Calculated properties

* rhombohedral Rh3Te8 (R-3, No. 148), Te-site Se (4-fold site), on 1 of 24 sublattice sites: r2SCAN lattice constant a 9.219 angstrom, c-axis lattice parameter 11.10 angstrom, average nearest-neighbor distance at the 4-coordinate dopant site 2.693 angstrom, lattice volume change on a per-atom basis -1.031 %
* orthorhombic YWO4 (Cmmm, No. 65), neutral W-on-Y antisite, 24-atom cell, chemical potentials of the pure elements: r2SCAN E_f 6.17 eV
* monoclinic LaBiO3 (P21/c, No. 14), neutral O interstitial, simulation box of 40 atoms: EV93 calculated largest E_g near the Fermi energy 2.435 eV, calculated occupied-unoccupied gap 0.274 eV
* monoclinic CaLaAgSe3 (P21/m, No. 11), Se-site Te (next to 1 Ag), on 1 of 12 sublattice sites: SCAN0 calculated largest E_g near the Fermi energy 2.604 eV, calculated occupied-unoccupied gap 2.604 eV